Calculations on the (10-10) surface of Ag3AuSe2 (R32) (6.3 Å film) with PBEsol yield a surface energy σ of 0.25 J m⁻².
Calculations on a (010)-oriented SnZrS3 surface (Pnma, No. 62) (5.5 Å film) with SG4 yield an ionisation energy of 5.67 eV.
Calculations on neutral Hf on the Ga site (Hf_Ga) (site 3 of 3) in HfGa2 (Cmmm, No. 65) (36-atom cell, Hf-rich) with r2SCAN yield a formation energy of 0.42 eV.
With HISS, we obtain for a (11-20)-oriented InAl3BAs5 surface (R3m, No. 160) (5.9 Å film) a computed lowest direct bandgap of 0.798 eV.